First-principles data

tetragonal Cu2NiTi [P4/nmm, tetragonal] | r²SCAN | unit-cell edge length a 3.075 Å | unit cell dimension c 10.51 Å | D_calc 7.810 g/cc | mean NN distance 2.486 Å
Heusler InNi2Mg | r²SCAN | unit-cell edge length a 6.118 Å | D_calc 7.440 g/cc | mean NN distance 2.649 Å | minimum distance from Ni to any other atom 2.649 Å [measured: a = 6.167 Å (Cu2MnAl type)]
orthorhombic Ru2BaP2 [Fmmm, orthorhombic] | r²SCAN | unit-cell edge length a 5.707 Å | unit-cell parameter b 5.709 Å | unit cell dimension c 12.24 Å | D_calc 6.688 g/cc | mean NN distance 2.539 Å | mean Ba–neighbor distance (22 nearest neighbors) 3.700 Å
tetragonal SnSr4Te5 [I4/mmm, tetragonal], -0.75% uniaxial strain along [001] | r²SCAN | unit-cell edge length a 4.701 Å | unit cell dimension c 33.07 Å | D_calc 5.032 g/cc | mean NN distance 3.283 Å | smallest first-neighbour distance of tin 3.238 Å | longest Sn bond length in the first coordination shell 3.324 Å
Ba2Sc2O5 [C2/m] | r²SCAN | unit-cell edge length a 11.75 Å | unit-cell parameter b 4.220 Å | unit cell dimension c 6.294 Å | D_calc 4.960 g/cc | mean NN distance 2.129 Å | conventional-cell β 107.4 °
RbPtO6I [P312], -1.6% biaxial strain in the (11-20) plane | r²SCAN | unit-cell edge length a 5.141 Å | unit cell dimension c 6.306 Å | D_calc 5.717 g/cc | mean NN distance 2.021 Å | smallest first-neighbour distance of rubidium 2.823 Å | longest Rb bond length in the first coordination shell 2.831 Å
trigonal Al2GaP3 [P3m1, trigonal], at 1.5 GPa | r²SCAN | unit-cell edge length a 3.844 Å | unit cell dimension c 9.412 Å | D_calc 2.986 g/cc | mean NN distance 2.353 Å | smallest first-neighbour distance of aluminum 2.352 Å | longest Al bond length in the first coordination shell 2.358 Å
GeO2 [C2/m] | r²SCAN | unit-cell edge length a 13.65 Å | unit-cell parameter b 2.869 Å | unit cell dimension c 4.494 Å | D_calc 5.929 g/cc | mean NN distance 1.886 Å | conventional-cell β 92.56 ° [measured: GeO2 (tetragonal, P42/mnm): density = 6.239 g/cm³ (298 K)]
stannite SnCdCu2S4 [I-42m, tetragonal] | r²SCAN | unit-cell edge length a 5.582 Å | unit cell dimension c 10.88 Å | D_calc 4.765 g/cc | mean NN distance 2.356 Å | smallest first-neighbour distance of copper 2.311 Å | longest Cu bond length in the first coordination shell 2.311 Å [measured: a = 5.586, c = 10.83 Å (298 K), density = 4.766 g/cm³ (tetragonal, X-ray density)]
HgTl2Cl2 [I4/mmm] | r²SCAN | unit-cell edge length a 5.235 Å | unit cell dimension c 13.24 Å | D_calc 6.224 g/cc | mean NN distance 3.226 Å | mean Cl–neighbor distance (4 nearest neighbors) 2.998 Å
orthorhombic Ga6InAs5Sb2 [Imm2, orthorhombic], at 3 GPa | r²SCAN | unit-cell edge length a 4.083 Å | unit-cell parameter b 4.092 Å | unit cell dimension c 40.47 Å | D_calc 5.654 g/cc | mean NN distance 2.484 Å | smallest first-neighbour distance of gallium 2.444 Å
monoclinic BiAu2In [Pm, monoclinic] | PBEsol | unit-cell edge length a 4.018 Å | unit-cell parameter b 4.115 Å | unit cell dimension c 5.724 Å | D_calc 13.34 g/cc | mean NN distance 2.857 Å | conventional-cell β 109.3 °
rhombohedral CoRuVSi3 [R3m, rhombohedral], at 3 GPa | r²SCAN | unit-cell edge length a 3.806 Å | unit cell dimension c 19.73 Å | D_calc 5.941 g/cc | mean NN distance 2.312 Å | smallest first-neighbour distance of silicon 2.237 Å | longest Si bond length in the first coordination shell 2.728 Å
orthorhombic InYO3, +3% biaxial strain in the (001) plane | HSE06 | unit-cell edge length a 5.953 Å | unit-cell parameter b 8.390 Å | unit cell dimension c 5.325 Å | D_calc 6.287 g/cc | mean NN distance 2.160 Å | smallest first-neighbour distance of indium 2.123 Å
trigonal Al2GaSb3 [P3m1, trigonal], at 2 GPa | r²SCAN | unit-cell edge length a 4.314 Å | unit cell dimension c 10.56 Å | D_calc 4.771 g/cc | mean NN distance 2.638 Å | smallest first-neighbour distance of aluminum 2.641 Å | longest Al bond length in the first coordination shell 2.650 Å
monoclinic Pb5SrSe6 [C2/m, monoclinic], at 1.5 GPa | HSE06 | unit-cell edge length a 7.513 Å | unit-cell parameter b 13.01 Å | unit cell dimension c 7.515 Å | D_calc 7.659 g/cc | mean NN distance 3.064 Å | ⟨d⟩ from the Se site to its 6 NNs 3.067 Å